Crystal, Case, Functional, "Shortest S–Y separation, defect charge -1 [Å]", off-centre displacement of the S atom at charge -1 [Å], "Shortest S–Y separation, defect charge -2 [Å]", off-centre displacement of the S atom at charge -2 [Å], "Shortest S–Y separation, defect charge -3 [Å]", off-centre displacement of the S atom at charge -3 [Å]
rhombohedral YOF, S_O center, HSE, 2.51, 0.33, 2.51, 0.35, 2.53, 0.38